When the (100) surface of orthorhombic Sr-Au-In compound SrAuIn (Pnma) (11.5-Å-thick slab) is calculated with HSE12s, the DOS near EF (about ±0.2 eV) is 0.563 states/eV per atom. We ran PBEsol on the (10-10) surface of Zr2Ta3Ir (P63/mmc) (9.5 Å film) and found that its DOS near EF (about ±0.2 eV) is 1.160 states/eV per atom. We ran PBEsol on a (110) film of Zr-Ag compound Zr3Ag5 (ca. 7 Å thick, outermost silver exchanged for magnesium) and found that its DOS near EF (about ±0.2 eV) is 0.890 states/eV per atom. We ran HSE06 on the (001) surface of cubic LuB12 (lutetium boride) (Fm-3m) (7.4-Å-thick slab) and found that its DOS near EF (about ±0.2 eV) is 0.188 states/eV per atom.